Calculated properties

formula; system; method; result
vapor-phase conversion of SiH(CH₃)₃ and OH into SiH(CH₂)(CH₃)₂ and H₂O by an abstraction mechanism; -; ωB97X-D3(BJ); "length of the newly formed O–H bond in the second product 0.96 Å; Mayer bond order of the second product's new oxygen–hydrogen bond 1.00; Hirshfeld atomic charge of O in the second reaction product -0.33 e"
transition state of the gas-phase oxidative addition MoCp(CO)(NO) + CH3OH → MoH(CH3O)Cp(CO)(NO); singlet reaction channel; ωB97X-D3(BJ); "breaking oxygen–hydrogen bond distance 1.44 Å; MBO of the breaking O–H bond 0.25; r_Mo–O (forming bond) 2.11 Å; Mo–O Mayer bond order (forming bond) 0.56; r_Mo–H (forming bond) 1.73 Å; Mo–H Mayer bond order (forming bond) 0.46"
gas-phase reaction SiCl3(CH2CH2CH3) + Si(O)(OSiH3)3 → SiCl3(CHCH2CH3) + Si(OH)(OSiH3)3; "second reactant: a molecular model of a non-bridging oxygen, which is an Si-O radical; surface modeled: silica"; ωB97X-D3(BJ); "length of the newly formed O–H bond in the second product 0.96 Å; Mayer bond order of the second product's new oxygen–hydrogen bond 0.93; Hirshfeld partial charge on O at the reaction center of the second product -0.31 e"
gaseous HOCl; name: hypochlorous acid; ωB97X-D3(BJ); "interatomic distance d(O-H) 0.966 Å; interatomic distance d(O-Cl) 1.678 Å; chlorine–oxygen–hydrogen angle 104 degrees"
the transition state of the gas-phase oxidative addition Co(CO)3 + H2O → CoH(OH)(CO)3; doublet path; ωB97X-D3(BJ); "breaking oxygen–hydrogen bond distance 1.47 Å; MBO of the breaking O–H bond 0.33; r_Co–O (forming bond) 1.93 Å; Co–O Mayer bond order (forming bond) 0.59; r_Co–H (forming bond) 1.47 Å; Co–H Mayer bond order (forming bond) 0.58"
transition state of the gas-phase oxidative addition CoCp(CO) + H2O → CoHCp(OH)(CO); singlet reaction channel; ωB97X-D3(BJ); "breaking oxygen–hydrogen bond distance 1.48 Å; MBO of the breaking O–H bond 0.22; r_Co–O (forming bond) 1.91 Å; Co–O Mayer bond order (forming bond) 0.78; r_Co–H (forming bond) 1.46 Å; Co–H Mayer bond order (forming bond) 0.66"
gas-phase reaction SiCl(CH3)3 + Si(O)(OSiH3)3 → SiCl(CH2)(CH3)2 + Si(OH)(OSiH3)3; "second reactant: a molecular model of a non-bridging oxygen, which is an Si-O radical; surface modeled: silica"; ωB97X-D3(BJ); "length of the newly formed O–H bond in the second product 0.96 Å; Mayer bond order of the second product's new oxygen–hydrogen bond 0.93; Hirshfeld partial charge on O at the reaction center of the second product -0.31 e"
reactant complex of the gas-phase oxidative addition Ru(chd)(CO)2 + H2O → RuH(chd)(OH)(CO)2; "singlet; chd: 1,3-cyclohexadiene"; ωB97X-D3(BJ); "d(O–H) for the bond broken by the reaction 0.97 Å; Mayer bond order of the reaction's scissile O–H bond 0.97; Ru–O distance (bond formed in the reaction) 2.33 Å; Mayer bond index of the Ru-O bond that the reaction creates 0.25; Ru–H distance (bond formed in the reaction) 2.73 Å; Mayer bond index of the Ru-H bond that the reaction creates 0.00"